HSE06 gives a bismuth-site vacancy in tetragonal DyBi2O4I (space group P4/mmm, tetragonal) (remark: 4f levels left out) a charge-state transition level (1+/0) referenced to the VBM of 0.47 eV, a charge-state transition level (1+/0) under the CBM of 1.70 eV, a charge-state transition level (0/3-) referenced to the VBM of 0.58 eV and a charge-state transition level (0/3-) under the CBM of 1.59 eV.
r²SCAN with HSE06 band edges gives F on S's site in Ga2S3 (space group Imm2) (site 2a at 0 0 0.24) a charge-state transition level (1+/0) referenced to the VBM of 1.58 eV, a charge-state transition level (1+/0) under the CBM of 1.00 eV, a charge-state transition level (0/1-) referenced to the VBM of 1.58 eV, a charge-state transition level (0/1-) under the CBM of 1.00 eV, a charge-state transition level (1-/3-) referenced to the VBM of 2.51 eV and a charge-state transition level (1-/3-) under the CBM of 0.08 eV.
DD-RSH-CAM gives a hydrogen interstitial in low-temperature La2WO6 (remark: further charges may be stable) a charge-state transition level (1+/1-) referenced to the VBM of 4.39 eV and a charge-state transition level (1+/1-) under the CBM of 1.40 eV.
r²SCAN+rVV10 with HSE06 band edges gives Mg on Cu's site in BiCuS2 (space group Pnma) (remark: further charges may be stable) a charge-state transition level (1+/0) referenced to the VBM of 1.12 eV and a charge-state transition level (1+/0) under the CBM of 0.18 eV.
r²SCAN with HSE06 band edges predicts that nitrogen replacing oxygen in rhombohedral ScIn(BO3)2 (space group R-3, rhombohedral) (remark: further charges may be stable) has a charge-state transition level (0/1-) referenced to the VBM of 2.81 eV and a charge-state transition level (0/1-) under the CBM of 3.17 eV.
HSE06 predicts that Cr on Sn's site in Ti3Sn7O20 (space group Cmmm) (site 4l at 0 0.5 0.1) has a charge-state transition level (1+/0) referenced to the VBM of 0.59 eV, a charge-state transition level (1+/0) under the CBM of 3.12 eV, a charge-state transition level (0/1-) referenced to the VBM of 1.24 eV and a charge-state transition level (0/1-) under the CBM of 2.46 eV.
HSE06 gives the zinc self-interstitial in LiNbO3-type ZnGeO3 (space group R3c, rhombohedral) (remark: further charges may be stable) a charge-state transition level (2+/1+) referenced to the VBM of 3.63 eV, a charge-state transition level (2+/1+) under the CBM of 0.05 eV, a charge-state transition level (1+/0) referenced to the VBM of 3.67 eV and a charge-state transition level (1+/0) under the CBM of 0.01 eV.
r²SCAN with HSE06 band edges gives molybdenum replacing arsenic in tetragonal As2O5 (space group P4_12_12, tetragonal) (site 4a at 0.1 0.1 0) a charge-state transition level (1+/0) referenced to the VBM of 2.67 eV and a charge-state transition level (1+/0) under the CBM of 1.02 eV.
HSE06 gives chlorine replacing oxygen in monoclinic strontium aluminum oxide SrAl2O4 (space group P2_1, monoclinic) (site 2a at 0.34 0.5 0.33) a charge-state transition level (1+/1-) referenced to the VBM of 5.05 eV and a charge-state transition level (1+/1-) under the CBM of 0.90 eV.
r2SCAN predicts that silicon replacing boron adjacent to a nitrogen-site vacancy in cubic BN has a charge-state transition level (2+/1+) referenced to the VBM of 1.97 eV, a charge-state transition level (1+/0) referenced to the VBM of 2.24 eV, a charge-state transition level (0/1-) referenced to the VBM of 3.41 eV and a charge-state transition level (1-/2-) referenced to the VBM of 4.01 eV.
r²SCAN+rVV10 with HSE06 band edges gives nitrogen replacing tellurium in monoclinic Cu2HgSnTe2Se2 (space group C2, monoclinic) a charge-state transition level (0/1-) referenced to the VBM of 0.04 eV and a charge-state transition level (0/1-) under the CBM of 0.33 eV.
r²SCAN with HSE06 band edges gives an oxygen-site vacancy in monoclinic lead zirconium titanium oxide Pb5Zr4TiO15 (space group Cm, monoclinic) (site 4b at 0.16 0.24 0.12) (remark: further charges may be stable) a charge-state transition level (2+/0) referenced to the VBM of 3.00 eV and a charge-state transition level (2+/0) under the CBM of 0.99 eV.
DD-RSH-CAM gives a carbon-site vacancy in triclinic C15H15NSe2 (space group P-1, triclinic) (site 2i at 0.19 0.49 0.4) a charge-state transition level (2+/0) referenced to the VBM of 1.30 eV and a charge-state transition level (2+/0) under the CBM of 4.03 eV.
HSE06 gives oxygen replacing nitrogen in hexagonal MgNH (space group P6/m, hexagonal) (site 6j at 0.14 0.63 0) a charge-state transition level (1+/1-) referenced to the VBM of 2.95 eV and a charge-state transition level (1+/1-) under the CBM of 0.56 eV.
HSE06 gives nitrogen replacing sulfur in cubic ZrOS a charge-state transition level (3+/2+) referenced to the VBM of 0.54 eV, a charge-state transition level (3+/2+) under the CBM of 3.00 eV, a charge-state transition level (2+/1+) referenced to the VBM of 0.57 eV, a charge-state transition level (2+/1+) under the CBM of 2.97 eV, a charge-state transition level (1+/1-) referenced to the VBM of 1.13 eV and a charge-state transition level (1+/1-) under the CBM of 2.41 eV.
DD-RSH-CAM predicts that a zinc-on-phosphorus antisite in trigonal magnesium zinc phosphide Mg2ZnP2 (space group P3m1, trigonal) (site 1a at 0 0 0.61) (remark: further charges may be stable) has a charge-state transition level (3+/1+) referenced to the VBM of 0.59 eV, a charge-state transition level (3+/1+) under the CBM of 1.17 eV, a charge-state transition level (1+/0) referenced to the VBM of 0.99 eV, a charge-state transition level (1+/0) under the CBM of 0.77 eV, a charge-state transition level (0/1-) referenced to the VBM of 1.12 eV and a charge-state transition level (0/1-) under the CBM of 0.64 eV.
HSE06 predicts that a sulfur-site vacancy in 8H-ZnS (site 2b at 1/3 2/3 0.47) has a charge-state transition level (2+/0) referenced to the VBM of 1.58 eV, a charge-state transition level (2+/0) under the CBM of 1.80 eV, a charge-state transition level (0/1-) referenced to the VBM of 3.08 eV, a charge-state transition level (0/1-) under the CBM of 0.31 eV, a charge-state transition level (1-/2-) referenced to the VBM of 3.08 eV and a charge-state transition level (1-/2-) under the CBM of 0.30 eV.
r²SCAN with HSE06 band edges gives zirconium replacing scandium in trigonal copper scandium indium oxide Cu2ScInO4 (space group P-3m1, trigonal) (remark: further charges may be stable) a charge-state transition level (1+/0) referenced to the VBM of 2.04 eV and a charge-state transition level (1+/0) under the CBM of 0.07 eV.
r²SCAN with HSE06 band edges predicts that aluminum replacing zinc in tetragonal LaZnPO (space group P4/nmm, tetragonal) (remark: further charges may be stable) has a charge-state transition level (1+/0) referenced to the VBM of 1.43 eV and a charge-state transition level (1+/0) under the CBM of 0.01 eV.
r²SCAN with HSE06 band edges gives a zirconium-site vacancy in rhombohedral barium zirconium oxide Ba2Zr7O16 (space group R-3, rhombohedral) (site 18f at 0.0 0.37 0.88) a charge-state transition level (4+/3+) referenced to the VBM of 0.01 eV, a charge-state transition level (4+/3+) under the CBM of 5.42 eV, a charge-state transition level (3+/2+) referenced to the VBM of 1.12 eV, a charge-state transition level (3+/2+) under the CBM of 4.31 eV, a charge-state transition level (2+/0) referenced to the VBM of 1.23 eV and a charge-state transition level (2+/0) under the CBM of 4.20 eV.
r²SCAN with HSE06 band edges predicts that the vacancy in hexagonal diamond Si (remark: In silicon so small a cell misses the pairing of the vacancy's bonds, so +1 comes out stable, which it isn't, and in r2SCAN the levels were 0.4 eV off) has a charge-state transition level (0/1-) referenced to the VBM of 0.47 eV, a charge-state transition level (0/1-) under the CBM of 0.50 eV, a charge-state transition level (1-/2-) referenced to the VBM of 0.78 eV and a charge-state transition level (1-/2-) under the CBM of 0.20 eV.
HSE06 predicts that a palladium-site vacancy in tetragonal PdB2O4 (space group I-42d, tetragonal) (site 4a at 0 0 0) (remark: further charges may be stable) has a charge-state transition level (1-/2-) referenced to the VBM of 0.79 eV and a charge-state transition level (1-/2-) under the CBM of 2.13 eV.
DD-RSH-CAM predicts that O vacancy in PtOF2 (space group Pca21) (remark: further charges may be stable) has a charge-state transition level (1+/0) referenced to the VBM of 0.48 eV, a charge-state transition level (1+/0) under the CBM of 3.14 eV, a charge-state transition level (0/1-) referenced to the VBM of 1.86 eV, a charge-state transition level (0/1-) under the CBM of 1.76 eV, a charge-state transition level (1-/2-) referenced to the VBM of 3.39 eV and a charge-state transition level (1-/2-) under the CBM of 0.22 eV.
r²SCAN with HSE06 band edges predicts that the oxygen self-interstitial in monoclinic Bi2Te2O5(TeO3)2 (remark: further charges may be stable) has a charge-state transition level (0/2-) referenced to the VBM of 1.72 eV and a charge-state transition level (0/2-) under the CBM of 2.35 eV.